Computed values

compound & symmetry & case & observed & theory & calculated direct gap E$_{g}$,dir [eV] \\
\hline
Mg$_{3}$N$_{2}$ (magnesium nitride) & P6$_{3}$/mmc, No. 194 & - & Mg3N2 (anti-bixbyite, Ia-3): band gap = 2.8 eV & DD-RSH-CAM & 2.903 \\
TeS$_{2}$ (tellurium disulfide) & C2, No. 5 & (100) in-plane biaxial strain of +3.6% & - & GW (G0W0@r2SCAN) & 1.767 \\
GaInCu$_{2}$SeTe$_{3}$ & P1, No. 1 & at p = 6 GPa & - & HSE & 1.445 \\
AlZn$_{2}$AgSe$_{4}$ & I$\bar{4}$2m, No. 121 & - & - & GGA-PBEsol & 1.044 \\